Calculated properties

- YZn2Ge2 (Cmcm), (001) surface, 7.9 Å film: SG4 work function φ 3.89 eV
- In₃Al₂P₄As (Imm2), (010) surface plane, 6.1 Å film: HSE06 calculated bandgap energy 0.81 eV
- YZr₅In₆ (Immm), (001) surface plane, 13.4 Å film: HSE06 calculated bandgap energy 0.00 eV
- LaPtNi₃Pd (Imma): r2SCAN formation energy from the elements -0.47 eV/atom